DFT results

Compound  Case  Functional  Remark  Result
amorphous In-Ga-Zn oxide (In:Ga:Zn = 2:1:3)  O atom (bonded to 1 In and 3 Zn; to 2 In and 2 Zn without the defect; 2.49 Å from the defect) at interstitial H (charge -1; as H on metal; nearest metals Zn at 1.7 Å, In at 1.8 Å, Zn at 2.7 Å, Zn at 2.8 Å and Zn at 3.0 Å)  LAK on r2SCAN geometries  such values missed their lab check; a learned potential made the glass; usually not the lowest form at this charge; includes a lasting rearrangement of the glass  NQCC C_Q for ¹⁷O -1.75 MHz
V_O + H near the interface of m-HfO$_{2}$(001) on amorphous SiO$_{2}$  z = 2.0 Å into amorphous SiO$_{2}$, with z = 0 at interface 1  r²SCAN  one site in one model; one charge is only metastable; includes a wider rearrangement of the stack; the same calculation in HSE06 missed its lab check  trap level E$_{t}$(+1/0) above E$_{V}$ of monoclinic HfO$_{2}$ 5.42 eV